Simulation summary

compound; symmetry; case; method; result
Co₅FeGa₄; P4/mmm; -; r2SCAN meta-GGA; calculated band gap 0.00 eV
Sc2Ge2O7; Fd-3m; ion: Cu, by: interstitial, directions: 1; a search for hops corrected in HSE06 (with a learned potential, which alone relaxed some or all structures); migration barrier for interstitial Cu along the easiest path, by HSE06 1.92 eV